DFT results

With HSE06, we obtain for chalcopyrite SnZnN2 a calculated band gap of 1.18 eV.

Calculations on triclinic CsSbO5H4 in P-1, no. 2 with HSE06 yield a calculated band gap of 5.43 eV.

Calculations on monoclinic PdCuKF6 in P2, no. 3 with r2SCAN yield a calculated band gap of 0.16 eV.

With HSE06, we obtain for monoclinic AmAg3F7 in Cm, no. 8 a calculated band gap of 1.65 eV.

Calculations on UCuPO in P4/nmm with HSE06 (remark: HSE06 closes the semilocal gap, though in our runs on magnetic salts it nearly always widened so narrow a gap, so its electrons may have settled in another state) yield a calculated band gap of 0.00 eV.

Calculations on monoclinic C14H10HgN6S2 in C2/c, no. 15 with r²SCAN+rVV10 yield a calculated band gap of 2.23 eV.

With r²SCAN+rVV10, we obtain for rhombohedral ScYTe2 in R-3m, no. 166 a calculated band gap of 0.00 eV.

With HSE06, we obtain for orthorhombic C2H7N4NaO2 in Pnma, no. 62 a calculated band gap of 6.36 eV.

With HSE06, we obtain for tetragonal K2Cm2Ti3O10 in I4/mmm, no. 139 a calculated band gap of 3.46 eV.

With r2SCAN, we obtain for orthorhombic AlZn14Ag in Amm2, no. 38 a calculated band gap of 0.00 eV.

Calculations on tetragonal Mn3K4Cl10 in I4/mmm, no. 139 with HSE06 yield a calculated band gap of 5.44 eV.

Calculations on cubic GaIrRuTi in F-43m, no. 216 with HSE06 yield a calculated band gap of 0.54 eV.

With r2SCAN, we obtain for orthorhombic Al9Fe3Y2 in Cmcm, no. 63 a calculated band gap of 0.00 eV.

Calculations on monoclinic Na2Si2O5 in P2_1/c, no. 14 with HSE06 yield a calculated band gap of 6.33 eV.

With r2SCAN, we obtain for monoclinic Sn2Ni4Y3 in C2/m, no. 12 a calculated band gap of 0.00 eV.

Calculations on tetragonal MnCs2Cl5 in I4mm, no. 107 with HSE06 yield a calculated band gap of 1.98 eV.

With HSE06, we obtain for monoclinic C15H20N4 in C2/m, no. 12 a calculated band gap of 3.70 eV.

With GW (G₀W₀@r²SCAN), we obtain for cubic Sn2K2O3 a calculated band gap of 2.62 eV.

Calculations on rhombohedral BaCN2 in R-3m, no. 166 with HSE06 yield a calculated band gap of 4.01 eV.

With HSE06, we obtain for orthorhombic OsCa3N3 in Cmcm, no. 63 a calculated band gap of 0.30 eV.

With HSE06, we obtain for rhombohedral WSrF6 in R-3, no. 148 a calculated band gap of 2.09 eV.

Calculations on La2Mg5Zn12 in R-3m with r2SCAN yield a calculated band gap of 0.00 eV.

Calculations on AgSn2GeAs4 in I-42m with r²SCAN+rVV10 yield a calculated band gap of 0.00 eV.

Calculations on monoclinic C6H4IN3 in P2_1/c, no. 14 with HSE06 yield a calculated band gap of 3.67 eV.

With HSE06, we obtain for rhombohedral PuN3O6 in R3m, no. 160 a calculated band gap of 3.14 eV.

Calculations on monoclinic Mn3O4F2 in Cm, no. 8 with HSE06 yield a calculated band gap of 2.21 eV.

Experimentally, YPd3 (Pm-3m) has a band gap of 0 eV (a metal, no gap). Calculations on L12 YPd3 in Pm-3m with r2SCAN yield a calculated band gap of 0.00 eV.

With r2SCAN, we obtain for tetragonal Ga4Zn2Ta in I4/mmm, no. 139 a calculated band gap of 0.00 eV.

With r2SCAN, we obtain for tetragonal Fe5Ti2SiB2 in P4/mbm, no. 127 a calculated band gap of 0.00 eV.

Calculations on monoclinic AlH5 in P2/m, no. 10 with HSE06 yield a calculated band gap of 3.29 eV.

Calculations on trigonal MgKAsI6 in P312, no. 149 with r²SCAN+rVV10 yield a calculated band gap of 2.63 eV.

With HSE06, we obtain for triclinic FrPtS2O8 in P-1, no. 2 a calculated band gap of 1.74 eV.